Zr₄CN₃ [R3̄m] by r²SCAN, from the optical spectrum -> ω_p,intra 6.98 eV
YTe₃ [Cmcm] by r²SCAN+rVV10 -> total magnetic moment per atom 0.00 μB/atom
Cu₂PdWSe₄ [P4̄2m] by r2SCAN meta-GGA -> V/N 22.9 Å³/atom
PdTe₃Se₂ [Cm], no spin by r²SCAN+rVV10 -> theoretical density 6.98 g/cm^3, cohesive energy 3.06 eV atom⁻¹, density of states at the Fermi level 0.065 per eV per atom